Computed values

Q: What does r2SCAN+rVV10 give for Sc2Sn3Cl12 [Pm, no. 6]?
A: The magnetic moment is 0.00 μB/atom.